DFT results

[RPBE] diffusion of Ru along the fcc Rh Σ5 (310)[001] symmetric tilt GB (remark: the same calculation in r2SCAN missed its lab check): vacancy-mediated migration barrier of substitutional Ru on Rh sites along [001], as an Ru–vacancy pair = 0.92 eV, vacancy-mediated migration barrier of substitutional Ru on Rh sites along [1-30], as an Ru–vacancy pair = 1.01 eV, E_m of the Ru interstitial/interstitialcy along [001] = 0.32 eV